Crystal; System; Theory; Remark; Thermodynamic threshold (T = 0 K) [eV]
H atom elimination from GeH2Cl2 upon gas-phase electron capture to leave the GeHCl2⁻ anion; -; B2GP-PLYP-D3(BJ)//ωB97X-D3(BJ); not checked against measurements; 0.38
electron-impact ion-pair formation from gas-phase Si(NCO)3 yielding Si(NCO)2⁺ and NCO⁻; -; ωB97M-V//ωB97X-D3(BJ); not checked against measurements; 8.75
gas-phase ion-pair formation e⁻ + Co(allyl)(CO)3 → Co(allyl)(CO)2⁻ + CO⁺ + e⁻; -; ωB97M-V//ωB97X-D3(BJ); "not checked against measurements; the double hybrid and the other functionals disagree"; 14.29
the gas-phase ion-pair formation e⁻ + InBrI → InBr⁺ + I⁻ + e⁻; -; r²SCAN-D4//ωB97X-D3(BJ); not checked against measurements; 7.25
gas-phase DI process e⁻ + IrF3(NH2) → 2e⁻ + IrF3⁺ + NH2; -; ωB97M-V//ωB97X-D3(BJ); "not checked against measurements; includes a large, rough spin-orbit shift; a ground state's spin is unsure"; 13.88
gas-phase dissociative ionization e⁻ + HfBr(NMe2)3 → HfBr(NMe2)2 + NMe2⁺ + 2 e⁻; -; B2GP-PLYP-D3(BJ)//ωB97X-D3(BJ); "not checked against measurements; a ground state's spin is unsure; the ion is taken intact, though it has a lower isomer"; 13.14
O atom elimination from MnO2Cl upon gas-phase electron capture to leave the MnOCl⁻ anion; -; ωB97M-V//ωB97X-D3(BJ); "not checked against measurements; unsure, as CCSD(T) disagrees; a ground state's spin is unsure"; 0.51
the gas-phase ion-pair formation e⁻ + SnBr3I → SnBr3⁺ + I⁻ + e⁻; -; r²SCAN-D4//ωB97X-D3(BJ); not checked against measurements; 7.58
the gas-phase ion-pair formation e⁻ + Ti(iPr)(OMe)3 → Ti(iPr)(OMe)2⁺ (rearranged) + OCH3⁻ + e⁻; -; ωB97M-V//ωB97X-D3(BJ); not checked against measurements; 8.94
gas-phase dissociative ionization e⁻ + SnMe2F2 → SnMeF2⁺ + CH3 + 2 e⁻; -; r²SCAN-D4//ωB97X-D3(BJ); not checked against measurements; 11.06
gas-phase dissociative ionization e⁻ + i-C3F7CN → CF3CFCN⁺ + CF3 + 2 e⁻; parent molecule: heptafluoroisobutyronitrile; PBE0-D3(BJ)//ωB97X-D3(BJ); -; 13.44
Cl atom elimination from GeCl2(C2H4) upon gas-phase electron capture to leave the GeCl(C2H4)⁻ anion; -; ωB97M-V//ωB97X-D3(BJ); not checked against measurements; 1.75
gas-phase dissociative ionization e⁻ + GeMeCl2 → GeMeCl + Cl⁺ + 2 e⁻; -; B2GP-PLYP-D3(BJ)//ωB97X-D3(BJ); not checked against measurements; 15.50
SnHBr2 + H⁻ channel of DEA to gaseous SnH2Br2; -; r²SCAN-D4//ωB97X-D3(BJ); not checked against measurements; 2.14
the gas-phase dissociative electron attachment e⁻ + InFI2 → InFI + I⁻; -; PBE0-D3(BJ)//ωB97X-D3(BJ); not checked against measurements; -0.43
WSCl⁺ + Cl + 2e⁻ channel in electron ionization of gaseous WSCl2; -; ωB97M-V//ωB97X-D3(BJ); "not checked against measurements; a ground state's spin is unsure"; 12.84